DFT results

Within r2SCAN with half a core hole, an O atom (of a hydroxyl; neighbours Ga at 1.87 Å (which has 4 O), In at 2.26 Å (6 O); H at 0.983 Å; 0.98 Å from the defect) at interstitial H (charge +1; as a hydroxyl; nearest metals Ga at 2.4 Å, Ga at 2.6 Å, In at 2.7 Å, In at 2.8 Å and Ga at 2.9 Å) in InGaZnO4 (amorphous, quench rate = 270 K/ps) (1 eV broadening, energy scale calibrated to ZnO's measured peak) (remark: not checked against measurements; a learned potential made the glass) is found to have a peak cross-section of the O K-edge absorption (1st of 2 peaks) of 0.82 Mb and a peak cross-section of the O K-edge absorption (2nd of 2 peaks) of 1.47 Mb.

Within r2SCAN ΔSCF on r2SCAN+rVV10 geometries, a surface C atom (bonded to 3 H, and to W of the adsorbate; 1.2 Å above the adsorbate-free surface's top heavy atom) beside reacted WF6 (split into CH3F5W (with CH3 from the slab, with no bond to the surface) and F (on Si)) on α-cristobalite SiO2(101) with 4.9 Si-CH3 per nm² (coverage 0.61 per nm²) (remark: its lab check passed, but had no case like this; other products may be lower) is found to have a core-level C 1s binding energy (from the vacuum level of the adsorbate-free surface, calibrated to one measured line) of 289.54 eV.